HSE06 run on Mg2AtBr3 (No. 164) finished: computed smallest direct band-gap energy E_g,dir = 4.55 eV, computed band gap including spin-orbit coupling = 3.85 eV, computed smallest same-k valence-to-conduction gap with SOC = 3.89 eV
HSE06 run on BaAu2SiSe3S (No. 1) finished: computed smallest direct band-gap energy E_g,dir = 1.72 eV, computed band gap including spin-orbit coupling = 1.41 eV, computed smallest same-k valence-to-conduction gap with SOC = 1.68 eV
HSE06 run on Sr2UO4 (No. 55) finished: computed smallest direct band-gap energy E_g,dir = 2.28 eV
HSE06 run on KGaH2 (No. 62) finished: computed smallest direct band-gap energy E_g,dir = 2.36 eV, computed band gap including spin-orbit coupling = 2.30 eV
r2SCAN run on aluminogermanate sodalite Na4Al3Ge3O12Br finished: computed smallest direct band-gap energy E_g,dir = 4.65 eV
r2SCAN run on BaCa2Y6O12 (No. 174) finished: computed smallest direct band-gap energy E_g,dir = 3.61 eV
HSE06 run on KPaN2 (No. 166) finished: computed smallest direct band-gap energy E_g,dir = 3.65 eV, computed band gap including spin-orbit coupling = 2.97 eV, computed smallest same-k valence-to-conduction gap with SOC = 3.43 eV
HSE06 run on C3H8O6P2Zn (P21/c) finished: computed smallest direct band-gap energy E_g,dir = 7.07 eV, computed band gap including spin-orbit coupling = 7.07 eV